Simulation summary

In₆P₂As₂BiSb (C2) / DFT (PBEsol) / alloy formation enthalpy from the Imm2 parent compounds In₃PAsSb and In₃PAsBi 0.936 meV/atom